{"compound": "A-type yttria", "method": "PBEsol", "energy relative to the Ia-3 phase [meV atom⁻¹]": 47.61}
{"compound": "indium(III) oxide", "space_group": "Pnma", "method": "PBEsol", "remark": "doubtful: it includes the strain energy of another functional's geometry", "energy relative to the Ia-3 phase [meV atom⁻¹]": 216.8}
{"compound": "lanthana", "space_group": "Pbcn", "method": "PBE+D3(BJ)", "remark": "doubtful: it includes the strain energy of another functional's geometry", "energy relative to the Ia-3 phase [meV atom⁻¹]": 50.35}